Calculated properties

DFT-LDA predicts that a neutral S interstitial in W2S2SeTe (P3m1) (24-atom cell, from the pure elements) (remark: doubtful: it includes the strain energy of another functional's geometry) has a formation energy of 0.28 eV.
r2SCAN meta-GGA predicts that the neutral V_Ti defect (site 2 of 2) in NbTi₃O₈ (Cmmm) (24-atom supercell, referenced to the pure elements) has a formation energy of 10.12 eV.
PET-OMat-S (machine-learned potential) predicts that the neutral V_Se defect (2-fold site) in CsFeSe₂ (Immm) (32-atom supercell, referenced to the pure elements) has a formation energy of 1.77 eV.
revTPSS gives the neutral Hf_Ti defect (site 1 of 2) in HfZrTi₂O₈ (P2) (24-atom supercell, referenced to the pure elements) (remark: doubtful: it includes the strain energy of another functional's geometry) a formation energy of -0.91 eV.
RPBE gives the neutral C_Sn defect (site 1 of 2) in Sn₂Si₇C (P1) (30-atom supercell, referenced to the pure elements) (remark: doubtful: it includes the strain energy of another functional's geometry) a formation energy of -0.01 eV.
PET-OMat-S (machine-learned potential) gives the neutral Hᵢ defect in Zr₂TaC₂N (I4/mmm) (30-atom supercell, referenced to the pure elements) a formation energy of 1.22 eV.
DFT (PBE) predicts that the neutral V_Sc defect (site 1 of 2) in Sc₂Y₂AlN₅ (R3m) (30-atom supercell, referenced to the pure elements) (remark: doubtful: it includes the strain energy of another functional's geometry) has a formation energy of 9.62 eV.
PET-MAD-S 1.6 (machine-learned potential) gives the neutral V_Nb defect in niobium indium carbide MAX phase (32-atom supercell, referenced to the pure elements) a formation energy of 2.81 eV.
DFT (PBEsol) gives a neutral Sn vacancy (next to 3 S and 3 Te) in Sn3STe2 (P-3m1) (24-atom cell, from the pure elements) (remark: doubtful) a formation energy of 0.72 eV.
PET-OMat-S (machine-learned potential) predicts that the neutral V_P defect (site 1 of 2) in In₅P₃As₂ (Cm) (30-atom supercell, referenced to the pure elements) has a formation energy of 2.13 eV.
r2SCAN meta-GGA gives the neutral V_O defect in Ba₂LaTaO₆ (R-3) (30-atom supercell, referenced to the pure elements) a formation energy of 6.77 eV.
WC predicts that the neutral V_Ni defect in NiPtF₆ (R-3) (32-atom supercell, referenced to the pure elements) (remark: doubtful: it includes the strain energy of another functional's geometry) has a formation energy of 4.22 eV.
PET-OMat-S (machine-learned potential) gives the neutral Al_Ga defect in In₂GaAlN₄ (I-4) (32-atom supercell, referenced to the pure elements) a formation energy of -1.86 eV.
MACE-MPA-0 (machine-learned potential) gives a neutral S vacancy in La2O2S (C2/m) (under +1.2% of biaxial strain in the (10-10) plane, 30-atom cell, from the pure elements) a formation energy of 4.63 eV.
DFT (PBE) predicts that the neutral V_N defect in niobium mononitride (Amm2) (-0.75% biaxial (11-20) strain, 32-atom supercell, Nb-rich conditions) has a formation energy of 1.97 eV.
DFT (PBEsol) predicts that the neutral Kᵢ defect in K₄NaCl₅ (I4/m) (30-atom supercell, referenced to the pure elements) has a formation energy of 1.92 eV.
PET-MAD-S 1.6 (machine-learned potential) gives the neutral V_Ba defect in BaAu₂ (P6/mmm) (Ba-rich case, periodic cell with 36 atoms) a formation energy of 3.82 eV.
PET-OMAD-S (machine-learned potential) predicts that the neutral Se_Ta defect in TaMoSe₄ (P-6m2) (24-atom supercell, referenced to the pure elements) (remark: doubtful: it includes the strain energy of another functional's geometry) has a formation energy of 3.78 eV.
rev-vdW-DF2 predicts that the neutral Geᵢ defect in GeBi₄Te₇ (P-3m1) (36-atom supercell, referenced to the pure elements) (remark: doubtful) has a formation energy of 1.90 eV.
PET-OMat-S (machine-learned potential) predicts that the neutral V_Cl defect in magnesium dichloride (P4₂/mnm) (-1% biaxial (001) strain, 24-atom supercell, Mg-rich conditions) has a formation energy of 1.64 eV.
r2SCAN meta-GGA gives a neutral Mg vacancy in MgAlB4 (Immm) (24-atom cell, from the pure elements) a formation energy of 2.12 eV.
revPBE predicts that the neutral Siᵢ defect in SiSn (P3m1) (Si-rich case, periodic cell with 24 atoms) (remark: doubtful: it includes the strain energy of another functional's geometry) has a formation energy of 3.38 eV.
DFT (PBEsol) gives the neutral P_In defect (next to 1 P and 3 Sb) in In₂PSb (P3m1) (36-atom supercell, referenced to the pure elements) a formation energy of 1.44 eV.
DFT (PBEsol) gives the neutral S_Se defect (next to 3 W) in W₃MoS₅Se₃ (Pm) (24-atom supercell, referenced to the pure elements) (remark: doubtful: it includes the strain energy of another functional's geometry) a formation energy of -0.63 eV.
DFT (PBEsol) predicts that the neutral Se_Sb defect in a sheet of ScSbSeTe₂ (35-atom supercell, referenced to the pure elements) has a formation energy of 1.48 eV.
DFT-LDA predicts that the neutral Bi_Sb defect (site 3 of 3) in BiSbTe₃ (P1) (30-atom supercell, referenced to the pure elements) (remark: doubtful: it includes the strain energy of another functional's geometry) has a formation energy of -0.27 eV.
DFT (PBE) gives the neutral Se_Te defect (site 1 of 3) in Mo₂SeTe₃ (P-3m1) (36-atom supercell, referenced to the pure elements) (remark: doubtful: it includes the strain energy of another functional's geometry) a formation energy of -0.71 eV.
DFT (PBE) gives the neutral V_Zr defect in ZrW₂ (I4₁/amd) (-2.4% biaxial (001) strain, 24-atom supercell, W-rich conditions) a formation energy of 5.64 eV.
SevenNet-l3i5 (machine-learned potential) predicts that the neutral V_Ga defect (4-fold site) in GaLuO₃ (Cm) (30-atom supercell, referenced to the pure elements) has a formation energy of 7.82 eV.
vdW-DF2 gives the neutral Hᵢ defect in ZrTaCN (R3m) (28-atom supercell, referenced to the pure elements) (remark: doubtful: it includes the strain energy of another functional's geometry) a formation energy of 1.86 eV.
r²SCAN+D3(BJ) gives the neutral Liᵢ defect in VS₂O₈ (R3) (33-atom supercell, referenced to the pure elements) (remark: doubtful: it includes the strain energy of another functional's geometry) a formation energy of -5.82 eV.
SCAN gives the neutral V_Ni defect in L21 Ni₂MnSi (32-atom supercell, referenced to the pure elements) (remark: doubtful: it includes the strain energy of another functional's geometry) a formation energy of 0.52 eV.